crystal  symmetry  functional  remark  ω_max(Γ) [1/cm]
orthorhombic TiTa3Si2  Fmm2, orthorhombic  HSEsol  without LO-TO splitting  453